DFT results

rev-vdW-DF2 on r2SCAN+rVV10 geometries run on V adatom on free-standing graphene with a F-passivated six-atom pore (one ring missing), one F on each of the 6 rim atoms (remark: the same calculation in r2SCAN+rVV10 missed its lab check; a lower state that displaces an atom of the sheet isn't counted) finished: −ΔE_ads at the most stable site, relative to the free atom = 1.55 eV, ΔE at the most stable site, relative to an adatom on the defect-free sheet = -0.28 eV
RPBE on rescaled r2SCAN geometries run on RuAl (Pm-3m), Cu-N pair (Cu on Ru's site and interstitial N), CsCl type structure, 108-site supercell, 4.69 Å apart, sharing 1 host neighbour, N beside 2 Al and 4 Ru (remark: not checked against measurements) finished: binding energy (positive for attraction) = -0.062 eV
r2SCAN+rVV10 run on single Mg atom on free-standing monolayer 1H-MoTe2 with a single Mo vacancy (remark: this method missed its lab check) finished: −ΔE_ads at the most stable site, relative to the free atom = 3.59 eV, transition-state energy relative to the isolated atom, for passage through the sheet = -3.59 eV, adsorption energy at the most stable site relative to bulk Mg, negative if more stable than the bulk = -1.78 eV, saddle-point energy for Mg permeation through the sheet, relative to bulk Mg = -1.78 eV, ΔE at the most stable site, relative to an adatom on the defect-free sheet = -3.24 eV, energy at the top of the pass-through path measured from the adatom state on the pristine monolayer = -3.24 eV
rev-vdW-DF2 on r2SCAN+rVV10 geometries run on Re adatom on a free-standing 1T-ZrS2 monolayer with a nearest-neighbour S divacancy across the layer, one vacancy in the top and one in the bottom face (remark: the same calculation in r2SCAN+rVV10 missed its lab check; includes a lasting relaxation of the sheet; the empty opening is metastable) finished: −ΔE_ads at the most stable site, relative to the free atom = 5.72 eV, transition-state energy relative to the isolated atom, for passage through the sheet = -4.61 eV, ΔE at the most stable site, relative to an adatom on the defect-free sheet = -0.93 eV, energy at the top of the pass-through path measured from the adatom state on the pristine monolayer = 0.18 eV
PBEsol on rescaled r2SCAN geometries run on ruthenium (P63/mmc), H_i-N_i defect pair, 96-site supercell (remark: not checked against measurements) finished: binding energy (most stable structure identified, positive for attraction and negative for repulsion) = 0.008 eV
rev-vdW-DF2 on r2SCAN+rVV10 geometries run on system of one Si atom and a single unsupported 1H-WS2 sheet without defects (remark: barely checked against measurements; a lower state that displaces an atom of the sheet isn't counted) finished: energy required to remove the atom from its most stable site to the free-atom state = 1.36 eV
RPBE on rescaled r2SCAN geometries run on nickel monosilicide (Pnma), defect pair formed by two off-centre C-on-Ni substitutionals, MnP type structure, 96-site supercell (remark: not checked against measurements; may include binding to the vacancy beside C; the two sharing one site, which wasn't tried, may be lower; the interaction reaches far, so further shells and periodic images may matter) finished: binding energy (most stable structure identified, positive for attraction and negative for repulsion) = 1.236 eV
rev-vdW-DF2 on r2SCAN+rVV10 geometries run on one Sb atom on an ideal, vacancy-free InSe ML membrane (freestanding) (remark: the same calculation in r2SCAN+rVV10 missed its lab check) finished: −ΔE_ads at the most stable site, relative to the free atom = 0.52 eV
RPBE on r2SCAN+rVV10 geometries run on Ca adatom on a free-standing 1T-PtSe2 monolayer with a nearest-neighbour Se divacancy across the layer, one vacancy in the top and one in the bottom face (remark: the same calculation in r2SCAN+rVV10 missed its lab check) finished: −ΔE_ads at the most stable site, relative to the free atom = 3.94 eV, transition-state energy relative to the isolated atom, for passage through the sheet = -2.42 eV, ΔE at the most stable site, relative to an adatom on the defect-free sheet = -2.04 eV, energy at the top of the pass-through path measured from the adatom state on the pristine monolayer = -0.52 eV
HSE06+rVV10 on r2SCAN+rVV10 geometries run on Re adatom on a free-standing 1T-PtS2 monolayer with a nearest-neighbour S divacancy across the layer, one vacancy in the top and one in the bottom face (remark: the same calculation in r2SCAN+rVV10 missed its lab check; the empty opening is metastable; a lower state that displaces an atom of the sheet isn't counted) finished: −ΔE_ads at the most stable site, relative to the free atom = 5.57 eV
HSE06+rVV10 on r2SCAN+rVV10 geometries run on single Bi adatom on a free-standing pristine 1T-ZrS2 monolayer (remark: the same calculation in r2SCAN+rVV10 missed its lab check; may not be converged) finished: −ΔE_ads at the most stable site, relative to the free atom = 0.51 eV
RPBE on rescaled r2SCAN geometries run on molybdenum (Im-3m), interstitial C paired with Ru substituting for Mo, 108-site supercell, 2.11 Å apart, sharing 4 host neighbours, C beside 5 Mo (remark: not checked against measurements; may not be converged with the k-mesh) finished: binding energy (positive for attraction) = -0.021 eV
RPBE on rescaled r2SCAN geometries run on copper (Fm-3m), Ni_Cu–F_Cu defect pair, 108-site supercell, 2.07 Å apart, on lattice sites 2.53 Å apart, sharing 4 host neighbours (remark: the same calculation in r2SCAN missed its lab check on indium's pairs in Cu and Ag) finished: binding energy (positive for attraction) = -0.120 eV
r2SCAN+rVV10 run on one Se atom on free-standing monolayer 1H-WS2 with two S vacancies, one in each face and as close as they can be (remark: barely checked against measurements) finished: energy required to remove the atom from its most stable site to the free-atom state = 5.05 eV, ΔE vs a pristine-sheet adatom (deepest site) = -3.70 eV
r2SCAN+rVV10 run on one C atom on a suspended h-BN monolayer with a B-centred tetravacancy (the B and its three nearest neighbours removed) (remark: barely checked against measurements) finished: energy required to remove the atom from its most stable site to the free-atom state = 6.05 eV, ΔE vs a pristine-sheet adatom (deepest site) = -4.99 eV
rev-vdW-DF2 on r2SCAN+rVV10 geometries run on Cs single atom on defective free-standing 1H-WSe2 monolayer with a seven-atom vacancy (1 W + its 6 Se neighbours) (remark: the same calculation in r2SCAN+rVV10 missed its lab check; the empty opening is metastable) finished: −ΔE_ads at the most stable site, relative to the free atom = 3.43 eV, transition-state energy relative to the isolated atom, for passage through the sheet = -2.32 eV, ΔE at the most stable site, relative to an adatom on the defect-free sheet = -2.31 eV, energy at the top of the pass-through path measured from the adatom state on the pristine monolayer = -1.20 eV
RPBE on r2SCAN+rVV10 geometries run on Sr adatom on free-standing 1H-MoS2 monolayer with a θ = 21.8° 5-7 tilt GB featuring Mo-Mo bonds (remark: the same calculation in r2SCAN+rVV10 missed its lab check) finished: −ΔE_ads at the most stable site, relative to the free atom = 3.67 eV, transition-state energy relative to the isolated atom, for passage through the sheet = 3.47 eV, ΔE at the most stable site, relative to an adatom on the defect-free sheet = -2.97 eV, energy at the top of the pass-through path measured from the adatom state on the pristine monolayer = 4.17 eV
HSE06-D3(BJ) on r2SCAN+rVV10 geometries run on atomic carbon (one atom) on freestanding 1L 1H-WSe2 with one vacancy in the top Se sublayer (remark: barely checked against measurements) finished: energy required to remove the atom from its most stable site to the free-atom state = 7.66 eV
RPBE on rescaled r2SCAN geometries run on CuAl2 (I4/mcm), Si-O pair (Si on Cu's site and interstitial O), θ phase structure, 96-site supercell (remark: not checked against measurements; the lone Si has another site of nearly the same energy) finished: binding energy (most stable structure identified, positive for attraction and negative for repulsion) = -0.004 eV
rev-vdW-DF2 on r2SCAN+rVV10 geometries run on single Nb adatom on a free-standing pristine 1T-PtS2 monolayer (remark: the same calculation in r2SCAN+rVV10 missed its lab check; at its deepest site the atom has taken the place of one Pt, which it pushed off) finished: −ΔE_ads at the most stable site, relative to the free atom = 6.91 eV
RPBE on rescaled r2SCAN geometries run on cobalt (Fm-3m), C_i-H_i defect pair, 108-site supercell, 2.54 Å apart, sharing 2 host neighbours, C beside 6 Co, H beside 6 Co (remark: not checked against measurements) finished: binding energy (positive for attraction) = 0.031 eV
r2SCAN+rVV10 run on one Re atom on suspended single-layer h-BN with a 21.8° tilt GB made of 5-7 rings, N-N bonded (remark: this method missed its lab check) finished: −ΔE_ads at the most stable site, relative to the free atom = 2.15 eV, adsorption energy at the most stable site relative to bulk Re, negative if more stable than the bulk = 5.81 eV, ΔE at the most stable site, relative to an adatom on the defect-free sheet = -1.93 eV
RPBE on r2SCAN+rVV10 geometries run on Sr adatom on a free-standing 1T-HfS2 monolayer containing a single top-layer S vacancy (remark: the same calculation in r2SCAN+rVV10 missed its lab check) finished: −ΔE_ads at the most stable site, relative to the free atom = 2.73 eV, ΔE at the most stable site, relative to an adatom on the defect-free sheet = 0.17 eV
RPBE on r2SCAN+rVV10 geometries run on one Au atom on free-standing monolayer 1H-MoS2 with two S vacancies, one in each face and as close as they can be, at 4% biaxial tension (remark: the same calculation in r2SCAN+rVV10 missed its lab check) finished: −ΔE_ads at the most stable site, relative to the free atom = 2.37 eV, transition-state energy relative to the isolated atom, for passage through the sheet = -0.78 eV, ΔE at the most stable site, relative to an adatom on the defect-free sheet = -1.98 eV, energy at the top of the pass-through path measured from the adatom state on the pristine monolayer = -0.40 eV